We ran EAM (force field) on Ti6AgAu (space group Pm-3) and found that its ω_max(Γ) of the simulation cell is 371.2 1/cm and its ΔH_mix relative to Ti3Au (Pm-3n) and Ti3Ag (Pm-3n) is -1.530 meV/atom. We ran DFT (PBEsol) on GaPd2Sc3 (space group P4/mmm, #123) and found that its directionally averaged bare plasma frequency is 4.293 eV, its basal-plane Drude plasma energy ħω_p is 4.721 eV, its Drude ħω_p (c-axis component) is 3.273 eV, its direction-averaged ρλ is 13.42 10⁻¹⁶ Ω m², its ρλ perpendicular to the c-axis is 11.32 10⁻¹⁶ Ω m² and its out-of-plane (c-axis) ρλ product is 21.34 10⁻¹⁶ Ω m². When Bi7Sb (space group R3m, #160) is calculated with r2SCAN meta-GGA, the V/N is 36.3 Å³/atom. When ordered KCuS0.5Se0.5 (space group Amm2, #38) is calculated with r2SCAN meta-GGA, the static dielectric constant κ is 7.7. When AuTi3 (space group P4/mmm, #123) (+2% biaxial strain in (001), no Poisson relaxation) is calculated with HSE12s, the theoretical energy gap is 0.00 eV. Experimentally, unstrained AuTi3 (A15, Pm-3n) has a band gap of 0 eV (a metal, no gap). We ran SCAN on CCaNPt (space group P4/nmm, #129) (lattice parameters set to CaNiCN values) and found that its density of electronic states g(E) within roughly 0.2 eV on either side of the Fermi level is 0.152 states/eV per atom. We ran r2SCAN meta-GGA on 15R-zinc sulphide (-3% [1-100] uniaxial strain) and found that its average transverse strain is 0.889 %. We ran DFT-LDA on Ni3Sn-type InNi3 (-2.4% [1-100] uniaxial strain) and found that its magnetization M is 0.12 Bohr magnetons per atom. When indium tantalate (space group P2_1/c, #14) is calculated with r2SCAN meta-GGA, the mean bond length at the In site for 7-fold coordination is 2.330 Å. We ran r²SCAN+D3(BJ) on Al2S4Te (space group C2/m, #12) and found that its V/N is 23.3 Å³/atom. When CdHg2STe2 (space group P3m1, #156) is calculated with DFT (PBEsol), the bulk modulus is 46 GPa. When ordered Sr0.5Ca0.5N2 (space group C2, #5) is calculated with TASK, the density of electronic states g(E) within roughly 0.4 eV on either side of the Fermi level is 0.450 states/eV per atom.